Calculated properties

When In3AsSb2 (No. 164) is calculated with DFT (PBEsol), the near-Fermi-level density of states (DOS, window half-width ≈ 0.2 eV) is 0.547 states/eV per atom.